Simulation summary

HSE run on Ta4Nb5 in I4/mmm, (100) surface, 9.8 Å film (remark: doubtful: it includes the strain energy of another functional's geometry) finished: surface energy per unit area = 2.5 J m⁻²
r2SCAN+SOC run on Zr2WMoS8 in Pmm2, neutral S vacancy (next to 2 Mo and 1 Zr), 24-atom cell, from the pure elements (remark: doubtful: it includes the strain energy of another functional's geometry) finished: energy of formation = 2.2 eV
GGA-PBEsol run on Hf5ZrO6 in P-6 finished: polycrystalline P-wave velocity = 5.755 km/s, shear sound speed (polycrystalline) = 3.317 km/s, Debye characteristic temperature from elastic data = 474.9 K
HISS run on In2AlAs3 in C2221, (110) surface, 16.9 Å film finished: IP = 5.2 eV
HSE run on SnFBr in P21/m, sheet, thickness of 3 layers finished: theoretical E_g^dir = 4.253 eV
TASK run on SrLa2O4 in Cmcm, Ba at the La position (Ba_La), Ba doping level: 12.5% (remark: doubtful: the cells may differ in a second way, such as a distortion that only some of them made, so their differences needn't come from the stated change) finished: maximum spin magnetic moment on a single atom = 0.194 μ_B
PBEsol+DMFT run on Cr4SnSe8 in F-43m, neutral vacancy on the Cr sublattice (V_Cr), supercell of 26 atoms finished: largest lasting magnetic moment of any d shell in the paramagnetic regime = 3.135 μ_B, largest unscreened (instantaneous) d-shell local moment = 3.374 μ_B
r²SCAN run on L12 PdCu3, Li at the Cu position (Li_Cu), Li doping level: 8.33% finished: density of states within about 0.4 eV of the Fermi energy = 0.302 states/eV per atom
vdW-DF3-opt2 run on 1T-TaS2 in P-3m1 finished: density of states within about 0.4 eV of the Fermi energy = 0.461 states/eV per atom
r2SCAN+SOC run on Cs2ThH2S4 in P-1 (remark: doubtful) finished: m_e* = 0.85 mₑ
HSE run on SnAl4O7 in Pmn21, P at the O position (P_O) (site 4 of 4), on 1 of 28 sublattice sites finished: substitution energy E_sub = 7.2 eV
MEAM (force field) run on V5Co in Cmmm finished: bulk modulus B_0 = 161 GPa
r²SCAN run on ordered Zr0.5Ti0.5B2 in P6/mmm, Nb at the Ti position (Nb_Ti), Nb doping level: 25% finished: density of states within about 0.4 eV of the Fermi energy = 0.155 states/eV per atom
HSE run on MgIr4(110) surface in I4/m, film thickness 8.6 Å finished: density of states within about 0.2 eV of the Fermi energy = 0.509 states/eV per atom
B3LYP run on Cr3GaTiSe8 in R3m finished: theoretical widest band gap in the vicinity of the Fermi level = 1.059 eV, theoretical gap between the highest occupied and lowest unoccupied levels = 1.059 eV, maximum spin magnetic moment on a single atom = 3.022 μ_B
LDA run on MoNi2Al(110) surface in P4/mmm, film thickness 3.8 Å finished: vacuum work function = 4.7 eV
r²SCAN run on ZnWO4 in P2/c, Ir substituting for Zn, 1 in 4 finished: theoretical widest band gap in the vicinity of the Fermi level = 1.159 eV, theoretical gap between the highest occupied and lowest unoccupied levels = 0.000 eV
LDA run on Ta4N5 in I4/m finished: density of states within about 0.4 eV of the Fermi energy = 0.195 states/eV per atom
r²SCAN run on SrScPt2Ga2(11-20) surface in P-3m1, film thickness 8.8 Å finished: average nearest-neighbor distance ⟨d_NN⟩ = 2.667 Å, geometric slab thickness excluding atomic radii = 6.809 Å, smallest interatomic separation = 2.464 Å
HSE run on Cd2ZnTe3 in P1, Cu substituting for Zn (site 2 of 2), 1 in 4 finished: theoretical widest band gap in the vicinity of the Fermi level = 1.496 eV, theoretical gap between the highest occupied and lowest unoccupied levels = 0.000 eV
r²SCAN run on In8Sn3 in C2/m, (110) surface, 4.3 Å film (remark: doubtful) finished: density of states within about 0.2 eV of the Fermi energy = 0.460 states/eV per atom
WC run on BaRh6Si4 in P-6m2 finished: enthalpy of formation = -0.9 eV atom⁻¹
HSE run on TaIrRh in P63/mmc, neutral Rh vacancy, 36-atom cell, from the pure elements (remark: doubtful: it includes the strain energy of another functional's geometry) finished: energy of formation = 1.2 eV
HSE06+D3(BJ) run on TiSn2S4Te2 in Cm finished: theoretical bandgap = 0.0 eV
HSE run on ZrGeO4 in C2/c, In at the Ge position (In_Ge), on 1 of 4 sublattice sites (remark: doubtful: it includes the strain energy of another functional's geometry) finished: substitution energy E_sub = 3.8 eV
PBE0 run on InGa3P2As2 in P3m1, neutral vacancy on the Ga sublattice (V_Ga) (next to 3 As and 1 P), supercell of 32 atoms (remark: doubtful: a hybrid seldom loses a moment, so this one has probably kept a false state from its start) finished: theoretical widest band gap in the vicinity of the Fermi level = 0.986 eV, theoretical gap between the highest occupied and lowest unoccupied levels = 0.000 eV, net spin magnetisation per cell = 0.000 μ_B, maximum spin magnetic moment on a single atom = 0.000 μ_B
PET-OMat-S (machine-learned potential) run on Sc4Ni2ZnGa in R-3m finished: enthalpy of formation = -0.5 eV atom⁻¹
PBEsol+DMFT run on BaCaNi2Si2 in P4mm, K at the Ba position (K_Ba), on 1 of 4 sublattice sites finished: largest lasting magnetic moment of any d shell in the paramagnetic regime = 0.053 μ_B, largest unscreened (instantaneous) d-shell local moment = 0.969 μ_B
r²SCAN run on ZrTaNb4N6 in P3m1 finished: density of states within about 0.4 eV of the Fermi energy = 0.235 states/eV per atom
r²SCAN run on La2YLuO6 in R3 finished: bulk modulus B_0 = 131 GPa
WC run on SrCu3Si2 in P63/mmc, Al at the Si position (Al_Si), on 1 of 12 sublattice sites (remark: doubtful: it includes the strain energy of another functional's geometry) finished: substitution energy E_sub = 0.1 eV
HSE run on Sr2CN2F2(11-20) surface in P-3m1, film thickness 6.0 Å finished: IP = 4.5 eV